Simulation summary

With r²SCAN ΔSCF, we obtain for an In atom (neighbours O at 2.08, 2.09, 2.10, 2.13 and 2.22 Å; nearest metal Zn at 3.11 Å) in a-InGaZnO (In:Ga:Zn = 1:3:2) (defect-free quenched configuration #6) (remark: not checked against measurements; a learned potential made the glass) a XPS chemical shift ΔEb of the In 3d level relative to its mean in the defect-free film of 0.01 eV.

With TASK on r²SCAN geometries, we obtain for 3C-SiC (F-43m) with Se on 1.56% of the C sites (7.6×10²⁰ cm⁻³) (periodic array of neutral dopants, at the undoped r2SCAN lattice, no spin-orbit coupling) (remark: not checked against measurements; the Fermi level is uncertain) an εF − εc of 0.573 eV.

Calculations on a surface N atom (bonded to 2 H and Si, and to Al of the adsorbate; donating 2 H bonds to N; 0.1 Å above the adsorbate-free surface's top heavy atom) beside intact adsorbed AlMe2Cl on (10-10)-oriented β-Si3N4 with surface concentrations of 4.5 × 10¹⁴ NH2/cm² and 4.5 × 10¹⁴ NH/cm² (at a coverage of 0.76/nm²) with r²SCAN on r²SCAN+rVV10 geometries yield a Bader charge on N in the ground state of -1.81 e and an atoms-in-molecules (AIM) charge on N with the core vacancy present and its charge counted of -1.57 e.

Calculations on Ta substituting for Co at the Σ11 (113)[1-10] symmetric tilt grain boundary in fluorite CoSi2 (one solute atom per 0.94 nm²) with RPBE (remark: not checked against measurements) yield a segregation energy from its most stable form, off the lattice sites beside an empty Co site, in bulk CoSi2 (negative if bound) (most stable site) of -1.42 eV.